{"formula": "InGaZnO₄ in the amorphous phase", "case": "Ga atom (bonded to 4 O; 3.61 Å from the defect) at interstitial H (charge -1; as a hydroxyl; nearest metals Ga at 2.5 Å, In at 2.7 Å, In at 2.9 Å, In at 2.9 Å and Zn at 3.0 Å)", "xc": "LAK on r2SCAN geometries", "remark": "such values missed their lab check; a learned potential made the glass; it may ionize in a larger cell; metals trap two of the electrons, and in HSE06 such forms are almost never as stable as charge +1; includes a lasting rearrangement of the glass", "C_Q(⁷¹Ga) [MHz]": 25.5}
{"formula": "a-HfO₂ functionalized with OH at 6.7 groups/nm²", "case": "surface Hf atom (bonded to 6 O, and to S of the adsorbate; 3.3 Å below the adsorbate-free surface's top heavy atom) beside intact adsorbed PhSH, θ = 0.84 nm⁻²", "xc": "HSE06 ΔSCF on r2SCAN+rVV10 geometries", "remark": "its lab check passed, but had no case like this; one small patch, and a learned potential made the glass; its calibration, in a metal, may not carry over; less sure for a transition metal in a compound", "BE(Hf 4f7/2) relative to E_vac of the surface prior to adsorption (single-line experimental calibration) [eV]": 20.76}
{"formula": "NbN", "sg": "P6̄m2", "case": "Mo interstitial defect", "xc": "r²SCAN", "partial charge on molybdenum from Bader analysis [e]": 0.63, "magnetic moment on the Mo atom [μB]": 0.0, "relaxation volume [Å³]": 28.6, "shortest Mo-N interatomic distance [Å]": 1.90, "shortest Mo-Nb interatomic distance [Å]": 2.26}
{"formula": "amorphous GaZnO_x (Ga/Zn = 5/1)", "case": "O atom (bonded to 3 Ga; 2.73 Å from the defect) at an O vacancy holding one H (charge -1; as H on metal; the missing O was bonded to 2 Ga and 2 Zn; nearest metals Ga at 1.4 Å, Ga at 1.7 Å, Ga at 2.1 Å, Ga at 3.0 Å and Ga at 3.6 Å)", "xc": "LAK on r2SCAN geometries", "remark": "such values missed their lab check; a learned potential made the glass; metals trap two of the electrons, and in HSE06 such forms are almost never as stable as charge +1", "¹⁷O quadrupole coupling constant (C_Q) [MHz]": 5.67}
{"formula": "Pt₅P₂", "sg": "C2/c", "case": "r2SCAN-optimized geometry with lattice parameters b < c < a", "xc": "r2SCAN+SOC + Boltzmann transport with a constant mean free path", "remark": "not checked against measurements", "transverse orbital magnetoresistance Δρ/ρ at Bλ = 100 T nm (averaged over three axes) [%]": 3.5, "transverse orbital magnetoresistance Δρ/ρ at Bλ = 1000 T nm (averaged over three axes) [%]": 89, "longitudinal Lorentz-force magnetoresistance Δρ/ρ_0 (three-axis mean, B × mean free path = 100 T nm) [%]": 1.5, "longitudinal Lorentz-force magnetoresistance Δρ/ρ_0 (three-axis mean, B × mean free path = 1000 T nm) [%]": 32}
{"formula": "Si–O bond scission in aqueous Si(OSiH₃)₂Cl-OSiH₃, a molecular model of SiO₂, by H2O with the aid of H₃PO₄", "case": "1 M etchant, 3 more waters treated explicitly, associative channel", "xc": "ωB97M-V/C-PCM//B3LYP-D4", "remark": "this method missed its lab check", "ΔG of the reactant complex vs. separated reactants (25 °C) [kJ/mol]": 42.2, "first transition-state free energy referenced to the reactants at infinite separation (silicon–oxygen bond formation, 25 °C) [kJ/mol]": 54.8, "Gibbs free energy of the second transition state (H transfer) relative to the separated reactants at 25 °C [kJ/mol]": 91.0, "Gibbs energy ΔG of the 2nd intermediate (addition complex) relative to the infinitely separated reactants at 25 °C [kJ/mol]": 62.9, "free energy of adduct intermediate IM3 with respect to the isolated reactants at 25 °C [kJ/mol]": 55.8, "G_rel of the product complex (25 °C, reference: infinitely separated reactants) [kJ/mol]": 51.9}
{"formula": "amorphous Al₂O₃ with 7.2 OH per 100 Å² of surface", "case": "reaction [C2H5S]* + MoCl5 → Cl* + [C2H5S]MoCl4 at a full inhibitor layer of ethanethiol (bound by EtSH + OH* → C2H5S* + H2O; 4.5 per nm²), 1.11 nm² supercell, gas pressure 10 Pa", "xc": "transition-state theory on optB88-vdW//r2SCAN+rVV10", "remark": "not checked against measurements; from a constrained structure, not a true saddle; one patch of a glass that a learned potential made; the slab has a lower form; with estimated vibrations", "activation energy for reaction out of the adsorbed state from the Arrhenius equation at 400 °C [eV]": 0.39, "common logarithm of the forward reaction rate coefficient (per second, from the adsorbed state) at 400 °C": 10.3, "log10 of the back-reaction rate constant in s⁻¹ at 400 °C": 10.7, "log10 of the fraction of impinging molecules that react at 400 °C": -0.5}
{"formula": "initially unpassivated aluminum (100) surface with hydrogen adsorbed to an areal density of 6.3 atoms/nm²", "case": "1.27 nm² supercell", "xc": "r2SCAN+rVV10", "remark": "from a provisional projection", "pre-modification mean ICOHP of the Al-Al back bonds that survive, at surface Al that becomes bonded to 1 added H [eV]": -2.06, "mean ICOHP per intact Al–Al back bond in the modified surface, surface Al carrying 1 added H [eV]": -1.93}
{"formula": "amorphous SiO₂ with 1.4 × 10¹⁴ free OH groups/cm²", "case": "etch step (*O)2SiF2 + HF(g) → (*O)SiF3 + *OH (HF breaking the Si-O back bond, with a neighbouring group of the surface as the proton's relay; once the site has reacted with 1 HF), 1.45 nm² slab cell, reaction at the Si with starting bonds of 1.58 and 1.58 Å to F and 1.59 and 1.60 Å to O, of which the 1.60 Å one is cleaved", "xc": "r2SCAN+rVV10", "remark": "not checked against measurements; one patch of a glass that a learned potential made; one site of one small amorphous model; the surface is metastable, as it has a lower form", "E_ads of the reactant (negative if bound) [eV]": -0.46}
{"formula": "gaseous Rh(hfac)(cod)", "case": "name: (1,5-cyclooctadiene)(hexafluoroacetylacetonato)rhodium", "xc": "ωB97X-D3(BJ)", "Rh–O distance (center to ligand) [Å]": 2.069, "distance from the Rh centre to the nearest ligand C atom [Å]": 2.094, "center-to-ligand d_max(Rh–C) [Å]": 2.110, "θ(O–Rh–O) [°]": 90, "O-Rh-cod angle [degrees]": 135}
{"formula": "gas-phase electron-impact dissociative ionization CHClI₂ + e⁻ → I⁺ + CHClI + 2e⁻", "xc": "CCSD(T)//ωB97X-D3(BJ)", "minimum energy thermochemically required for the reaction at 0 K [eV]": 12.12}
{"formula": "rhombohedral MoS₂", "case": "Mg dopant on a Mo site", "xc": "r2SCAN+rVV10 with HSE06 band edges", "maximum stable charge state [e]": 0.00}